Computed values

| compound | symmetry | system | theory | remark | result |
|---|---|---|---|---|---|
| HgCd3Se4 | Pmn21 | interstitial Se | r2SCAN+rVV10 with HSE06 band edges | - | transition level above valence band (+2/+1) 0.19 eV; transition level below conduction band (+2/+1) 0.95 eV; transition level above valence band (+1/0) 0.36 eV; transition level below conduction band (+1/0) 0.78 eV |
| ordered CuAlTe<sub>0.5</sub>S<sub>1.5</sub> | C2, No. 5 | Al antisite on the Cu site (Al<sub>Cu</sub>), optimal growth conditions for forming the defect | r2SCAN with HSE06 band edges | further charges may be stable | formation energy with Fermi level in mid gap 1.57 eV |
| TlAlGeS3 | P21/m | Tl vacancy | r2SCAN with HSE06 band edges | - | transition level above valence band (0/-1) 0.01 eV; transition level below conduction band (0/-1) 1.10 eV |
| Al4V2O9 | P-3c1 | - | r2SCAN+U | - | formation energy -3.07 eV/atom |
| NaReO4 | I41/a | (101) surface, ending in O over O, Re and O | DFT (r2SCAN) | - | outer atoms move out from slab middle (O) -0.04 Å |
| Ca<sub>2</sub>Nb<sub>2</sub>O<sub>7</sub> | P2<sub>1</sub>, No. 4 | (100) surface, outermost layer O, subsurface Nb, O and NbO | DFT (r2SCAN) | - | surface energy 1.08 J/m2 |
| Sr<sub>6</sub>TiO<sub>8</sub> | Fm-3m, No. 225 | La atom occupying a Sr lattice site (La<sub>Sr</sub>) | r2SCAN with HSE06 band edges | further charges may be stable; Its formation energy is below zero at every Fermi level, so either the crystal takes up this defect in bulk, or a competing phase that would limit it isn't listed | emission width at 300 K (hole capture at charge 0) 0.66 eV |
| CaCrF<sub>6</sub> | R-3, No. 148 | (01-12) surface, outermost layer F, subsurface 2 F | r2SCAN+U | - | moment within spheres of topmost atoms (Cr) 1.58 μB |